When PbCdLa2O4Br2 (No. 38) is calculated with GGA-PBEsol (remark: doubtful), the hole conductivity effective mass (directional harmonic mean) is 1.731 m_0.